## Si2TaWZr2 (space group Pmn2_1, No. 31)
DFT (r2SCAN) results
formation energy from the elements: -0.77 eV per atom